Calculated properties

| Crystal | Symmetry | Functional | Formation energy [eV per atom] |
|---|---|---|---|
| ILaPt | P-3m1 | r²SCAN+rVV10 | -1.45 |
| In3Ga8Sn | P3m1 | r2SCAN | 0.14 |
| FeO$_6$RuSr$_2$ | Fm-3m | r²SCAN+U | -2.29 |
| CoFe$_2$V | F-43m | r2SCAN | -0.10 |
| Co$_4$ScZr | F-43m | r2SCAN | -0.25 |
| Rb6Br2Cl3F | C2/m | r²SCAN+rVV10 | -2.24 |
| GaMg$_2$Sc | P4/mmm | r2SCAN | -0.30 |
| Au$_5$Mn$_2$ | C2/m | r2SCAN | -0.26 |
| InPd$_6$Ta | P4/mmm | r2SCAN | -0.54 |
| H$_3$Li$_2$N$_2$Na | Pm | r2SCAN | -0.48 |
| Cu$_6$InNaO$_8$ | Pm-3 | r²SCAN+U | -1.03 |
| In$_3$Sc$_2$Se$_6$Y | C2/m | r²SCAN+rVV10 | -1.40 |